According to HSE06, Ni-site Mn in Ni2SrZn3 (space group P6/mmm) (1 in 12) has a density of states N(E) averaged over approximately E_F ± 0.4 eV of 0.401 states/eV per atom, an electron spin polarization in an energy window around E_F of -4.34 %, a total spin moment per cell of 3.877 μB and a maximum spin magnetic moment on a single atom of 4.379 μB.
According to HSE06, neutral interstitial C in Si3Ti5 (space group I4/mcm) (32-atom cell) has a density of states N(E) averaged over approximately E_F ± 0.4 eV of 0.667 states/eV per atom.